Calculated properties

Crystal	Space group	Case	Method	Remark	Result
gas-phase dissociative electron attachment e⁻ + GaMe2(nBu) → GaMe2⁻ + nBu	-	-	CCSD(T)//ωB97X-D3(BJ)	not checked against measurements	thermodynamic threshold energy at 0 K 2.09 eV
F-terminated Si(100)-(2×1) (one F per dimer atom)	-	one impact of a neutral 5 eV F atom, along the normal, straight-in line passing 1.31 Å from Si (z = −2.5 Å) and 0.63 Å from Si (z = −3.9 Å), z from the top, slab at 0 K, when the projectile feels its largest force	r2SCAN+rVV10 on r2SCAN geometries	not checked against measurements; one trajectory, not a mean	potential energy change ΔE_pot from the resting slab and far-off projectile -0.12 eV
indium gallium oxide (amorphous, 1 In per 2 Ga)	-	Ga atom (with a share of the trapped electrons; neighbours O at 1.87, 1.92 and 1.95 Å; nearest metal Ga at 2.49 Å; 3.81 Å from the defect) at interstitial H (charge -1; as a hydroxyl; nearest metals Ga at 2.4 Å, In at 2.6 Å, Ga at 2.7 Å, Ga at 2.8 Å and Ga at 3.1 Å)	LAK ΔSCF on r2SCAN geometries	not checked against measurements; a learned potential made the glass; metals trap two of the electrons, and in HSE06 such forms are almost never as stable as charge +1; includes a lasting rearrangement of the glass; without the cell's charged background, about 0.2 eV higher per unit of positive charge	Ga 2p core-level binding energy shift relative to the Ga average in the defect-free film -0.45 eV
the reaction Ir(cyclo[C(CH2)CHCHCHCH])(chd)* → Ir(chd)* + cyclo[C(CH2)CHCHCHCH]* on Ir(111)	-	chd: 1,3-cyclohexadiene	harmonic transition-state theory on RPBE//rev-vdW-DF2	an adsorbate's ring lies on the surface, and has nearly left its metal	log10 kf(200 °C) in s⁻¹ 10.8; log10 kf(300 °C) in s⁻¹ 11.2; log10 kf(400 °C) in s⁻¹ 11.6
short-circuited W(110)/Hf0.5Zr0.5O2(001)/W(110) capacitor with a polar Pca2_1 film	-	8 cation planes thick, ordered alloy, bcc W strained to fit the film, abrupt single-domain model, polarization counted from cubic fluorite, with Mo in place of all the outermost cations and 1 O added for each outermost cation at its top interface	r2SCAN+rVV10	not checked against measurements; an energy is sensitive to spin	energy difference between polarization states (up minus down) -1.12 J/m²
ScBr3 adsorbed on the mixed aluminum/scandium-terminated (111) face of Al3Sc already covered with 5.2 C2H5 species per square nanometer	-	1.16 nm² surface supercell	rev-vdW-DF2	this method missed its lab check on clean surfaces	adsorption energy (negative values indicate binding) -1.35 eV
cubic CdSe (cadmium selenide)	F-43m, #216	cleavage along the (110) plane, cleaved between atomic layers 2.17 Å apart, each surface terminated by both Cd and Se	r²SCAN	-	unrelaxed separation energy at an opening displacement of 1.4 Å 0.903 J/m²; unrelaxed separation energy at an opening displacement of 1.9 Å 1.072 J/m²; unrelaxed separation energy at an opening displacement of 2.6 Å 1.182 J/m²; unrelaxed separation energy at an opening displacement of 3.6 Å 1.232 J/m²; unrelaxed cleavage energy at full separation 1.249 J/m²
tetragonal HfSiO4 (hafnium silicate)	I4_1/amd, #141	Gd substituting for Si (Gd_Si), chemical potentials referenced to the elemental phases	rev-vdW-DF2 with HSE06 band edges	not converged with the cell's size; the guest's 4f shell is frozen; not checked against measurements	formation energy ΔEf with the Fermi level at the center of the bandgap 3.61 eV; most stable charge state with the Fermi level at midgap -1 e
monoclinic Al7BN8	Cm, #8	Ni substituting for Al (Ni_Al), ordered alloy, Wyckoff position 4b, coordinated by 4 N at an average distance of 1.90 Å	G0W0@r2SCAN + r2SCAN relaxation energies	less sure for a partly filled d or f shell; an unsure finite-size correction; the carriers may be the host's own; a charge may not be stable; the host's gap may be too narrow; not converged with the cell's size; not checked against measurements	(3−/2−) level relative to the valence band maximum 5.21 eV
β-Si3N4(0001) covered with NH2 (6.0 nm⁻²) and NH (6.0 nm⁻²)	-	band of the antisymmetric Hf-N stretch of NH2 bonded to Hf (2 modes per cell) at the reacting site after the step N-HfCl(NH2)2* + NH3 → N-Hf(NH2)3* + HCl (earlier: HfCl4 binds at N-H and loses Cl as HCl, then NH3 replaces the grafted group's Cl with NH2, releasing HCl (twice)), 1.5 nm² supercell	rev-vdW-DF2	such values missed their lab check in r2SCAN+rVV10; the product may have lower forms; less sure, as it couples to atoms that were held	ω_harm (intensity-weighted mean) 509 cm-1
the aqueous cleavage of the W-O bond of WO2(OH)-OWO2OH (a cluster model of WO3) by F⁻	-	6 further explicit waters, etchant at 1 mol/L, a path on which the metal first binds the new group	PBE0-D3(BJ)/SMD//B3LYP-D4	this method missed its lab check; includes the metal's uptake of water; the metal may hold too few waters; forms with a further bridge, which can be much lower, were left out	Gibbs free energy of the reactant complex relative to the separated reactants at 25 °C -63.2 kJ mol⁻¹; first transition-state free energy referenced to the reactants at infinite separation (tungsten–fluorine bond formation, 25 °C) -43.7 kJ mol⁻¹; Gibbs free energy of the intermediate (bond intact, new non-water ligand on the metal) relative to the separated reactants at 25 °C -82.5 kJ mol⁻¹; ΔG(isolated reactants → transition state 2) for cleavage of the W–O bond at 25 °C -42.4 kJ mol⁻¹; relative Gibbs energy of the post-reaction complex (25 °C, separated reactants as zero) -71.3 kJ mol⁻¹
bare (100)-oriented copper surface	-	ordered monolayer of the alcohol C4H10O (R-OH → RO* + ½ H2, R = butyl), 1-molecule cell, 3.94 molecules/nm²	optB88-vdW on rev-vdW-DF2 geometries	not checked against measurements	average reaction energy per adsorbate (uncoated surface and gas as reference, negative = favourable) -0.85 eV
SiO2 (amorphous, surface OH: 4.1 nm⁻²)	-	band of the Si-O stretch of OH bonded to Si (mixed with the Si-O stretch of O bonded to Hf and Si; one mode per cell) at the reacting site before the step O-H* + (O)2HfCl2* → (O)3HfCl* + HCl (earlier: HfCl4 binds at O-H and loses Cl as HCl, then the grafted group loses Cl as HCl to another O-H), 1.5 nm² supercell	PBEsol	not checked against measurements; one small patch, and a learned potential made the glass	infrared band strength per cell for out-of-plane polarisation 2.0 km/mol
α-alumina	R-3c, #167	Pb substituting for Al (Pb_Al), total magnetic moment 1 μB for q = 0 and 0 μB for q = -1	r²SCAN	-	ΔQ (0/-1) 2.26 amu^½ Å; maximum displacement of any atom between the q = 0 and q = -1 geometries 0.13 angstrom
reaction MoH2Cp2* → MoH2(Cp)* + (Cp)* on Mo(110) precovered with 1.7 (Cp) per nm²	-	1.75 nm² surface supercell	rev-vdW-DF2	this method missed its lab check on clean surfaces' barriers; an adsorbate's ring lies on the surface, and has nearly left its metal	ETS − EIS, with the adsorbed reactant as initial state 0.30 eV
cubic GaSb (gallium antimonide)	F-43m, #216	strained along the (100) plane normal, no lateral cell relaxation	r²SCAN	-	relative change in volume ΔV/V0 under 1.2% tensile strain 1.2 %; relative change in volume ΔV/V0 under 3% tensile strain 3.0 %; relative change in volume ΔV/V0 under 6% tensile strain 6.0 %; relative change in volume ΔV/V0 under 9% tensile strain 9.0 %; relative change in volume ΔV/V0 under 12% tensile strain 12.0 %; relative change in volume ΔV/V0 under 15% tensile strain 15.0 %
single Cl adatom on bare CoSi2(111), ending in a Si-Co-Si trilayer	-	-	RPBE	not checked against measurements	atomic adsorption energy with respect to the isolated atom (negative means binding) -2.759 eV
AB-type thermal ALD of Rh on Rh(211) (A = Rh(EtCp)(COD), B = O3)	-	doses: 10 Pa for 2 s then 100 Pa for 10 s, with 5 s purges, cod: 1,5-cyclooctadiene	a mean-field microkinetic model on r2SCAN+rVV10//rev-vdW-DF2 (worse than guessing on published processes)	this model missed its lab check; depends on steps whose barriers are unknown; every site acts as a step edge in the model; the precursor already loosens a ligand as it lands; the model has no sink for the precursor's carbon, so any that stays limits growth; crowding rests on a rough rule; saturation is unsure, as dense layers rebuild the surface; the slab's lower magnetic state isn't used	ALD window start temperature (temperature scan 50 to 400 °C) 200 °C
cubic ZnSe (zinc selenide)	F-43m, #216	Zn-site Cu in the core of the 30° Zn-core Shockley partial, Burgers vector 1/6⟨112⟩, line along ⟨110⟩, glide plane (111), core structure: glide set, unreconstructed, one defect per 16.0 Å of line	r²SCAN	-	dNN(Cu), bulk, q = -1 2.41 angstrom; Löwdin charge of Cu in the bulk, charge state -1 0.65 e
gaseous Ir(C5Me5)(C2H4)	-	name: (ethylene)(pentamethylcyclopentadienyl)iridium	binary-encounter-Bethe (BEB) theory on G0W0 levels//ωB97X-D3(BJ)	not checked against measurements	total electron ionization cross section at 50 eV 40.7 Å²; total electron ionization cross section at 70 eV 42.2 Å²; total electron ionization cross section at 100 eV 40.5 Å²; total electron ionization cross section at 200 eV 31.6 Å²; total electron ionization cross section at 500 eV 18.3 Å²; total electron ionization cross section at 1000 eV 11.1 Å²
polar orthorhombic hafnium oxide	Pca2_1, #29	complex of N substituting for O and F substituting for O (N_O–F_O), S = 1/2 center of charge -1 and roughly C1 symmetry, on one O site coordinated by 3 Hf at 2.10 Å on average and another by 4 Hf at 2.18 Å on average	HSE06	this charge is never the stable one; the electron may be partly the host's own	integrated spin density summed over all F sites 0.01 electrons; integrated spin density summed over all Hf sites 0.64 electrons; integrated spin density summed over all N sites 0.00 electrons; integrated spin density summed over all O sites 0.35 electrons
crystalline Si(001) with a nitrided SiO2 overlayer	-	regular Si-Si bond with added S (charge 0; 0.9 Å into the Si from the interface; nearest its centre are S at 0.8 Å, Si at 1.8 Å and Si at 1.8 Å) in a stack	PBEsol on HSE06 geometries	atoms' shifts narrowly missed their lab check; one small model of the interface	initial-state Si 2p XPS shift produced by the defect at a single atomic site 3.4 Å from its center 0.15 eV; initial-state O 1s XPS shift produced by the defect at a single atomic site 3.7 Å from its center -0.07 eV; initial-state Si 2p XPS shift produced by the defect at a single atomic site 3.9 Å from its center -0.02 eV; initial-state contribution to the defect-induced Si 2p binding-energy shift ΔEB of an individual atom 4.0 Å from the defect center (algebraically lower of 2 distinct shifts at that distance) -0.16 eV; defect-induced initial-state Si 2p binding-energy shift for one atom 4.0 Å from the defect center (higher-valued of 2 site types at that distance) 0.00 eV; initial-state O 1s XPS shift produced by the defect at a single atomic site 4.1 Å from its center 0.05 eV
LaAlO3 in the amorphous state	-	reaction Al-O + CH3OH → Al-OCH3 + H-O of one molecule with one Al-O bond, at one 1.78 Å bond picked for a low transition state and for a low product, with the attacked Al bonded to 4 O, and the leaving O to 3 Al and 1 La at angles of 91°, 92° and 175° to the bond, before the molecule comes	r2SCAN+rVV10	a learned potential made the glass	atoms-in-molecules (AIM) charge on the Al undergoing attack 2.47 e; net atomic charge of the leaving O from Bader analysis -1.65 e
cubic C (carbon)	Fd-3m, #227	complex of a substitutional N dopant and a substitutional Be dopant (N_C–Be_C), q = +1, S = 1, approx. C3v	r2SCAN on HSE06 geometries	such values missed their lab check; not corrected for spin contamination	spin-spin contribution to the zero-field splitting D 1611 MHz; absolute value of the rhombic ZFS parameter E (spin-spin part) 0.00 MHz
reaction 3 HfSi(s) + SiH3CH3(g) → 2 HfSi2(s) + HfC(s) + 3 H2(g)	-	-	r2SCAN+rVV10//rev-vdW-DF2	not checked against measurements	ΔE_elec of reaction 0.24 eV; Gibbs free energy of reaction at 200 °C and 1 bar partial pressure of each gas -1.06 eV; Gibbs free energy of reaction at 300 °C and 1 bar partial pressure of each gas -1.26 eV; Gibbs free energy of reaction at 400 °C and 1 bar partial pressure of each gas -1.46 eV
NbN	P-6m2	Pt migration by the vacancy mechanism, on N's site, paired with a vacancy of N	RPBE on r2SCAN geometries	the same calculation in r2SCAN missed its lab check	extrinsic diffusion activation energy (fixed vacancy concentration) 2.54 eV
free-standing monolayer 1H-MoS2 with a 21.8°, S-S-bonded 5-7 tilt boundary and one adsorbed Sr atom	-	-	rev-vdW-DF2 on r2SCAN+rVV10 geometries	the same calculation in r2SCAN+rVV10 missed its lab check	binding strength at the deepest site, measured from the isolated atom (positive if bound) 3.77 eV; saddle-point energy for permeation relative to the free atom 0.74 eV; energy of the lowest-energy site referenced to the adatom on the pristine sheet -2.46 eV; energy at the top of the pass-through path measured from the adatom state on the pristine monolayer 2.04 eV
gaseous ZnCl2(thf)	-	name: dichloro(tetrahydrofuran)zinc	G0W0@ωB97X-D3(BJ)//ωB97X-D3(BJ)	-	binding energy of occupied level 1, counted from the highest, with levels of like energy grouped 10.9 eV
H diffusion along the coincidence interface of Mo(001) with TiN(001)	-	8:9 coincidence cell, rotation angle 45°, TiN strained by -0.7% and -0.7%	PBEsol	the same calculation in r2SCAN missed its lab check; an idealized interface	hydrogen interstitial migration energy in the [010] direction 0.56 eV; hydrogen interstitial migration energy in the [-100] direction 0.56 eV
the aqueous cleavage of the Si-O bond of Si(OH)2F-OH by acid hydrolysis with H3O⁺	-	3 further explicit waters, etchant at 1 mol/L, associative path	ωB97M-V/C-PCM//B3LYP-D4	this method missed its lab check; probably too high, as the hydronium must stay beside the bond	Gibbs energy of activation at 25 °C taken as the largest increase from the reactants or any preceding minimum 75.2 kJ mol⁻¹; log₁₀(k_TST/s⁻¹) per bond (25 °C, [etchant] = 1 M) -0.4
Ca/1T-HfSe2 monolayer with one upper-face Se monovacancy (one Ca atom, no substrate)	-	as adsorbed, incident from above	r2SCAN+rVV10	this method missed its lab check	height above the mid-plane of the sheet 2.65 angstrom
Ni(CH2CHCH2)2(ads) → Ni(CH2CHCH2)(CH2CCH2)(ads) + H(ads) on NiSi2(111) (Si termination, Cl precoverage 7.8 nm⁻²)	-	1.15 nm² surface supercell	harmonic transition-state theory on optB88-vdW//rev-vdW-DF2	the same calculation in rev-vdW-DF2 missed its lab check on clean surfaces' barriers; it may split as it lands; the surface itself rearranges; the layer rearranges into a higher form than its reference, and a lower one may exist; may be too fast, as any rise to the separated fragments isn't counted	log10 kf(200 °C) in s⁻¹ -14.1; log10 kf(300 °C) in s⁻¹ -9.6; log10 kf(400 °C) in s⁻¹ -6.5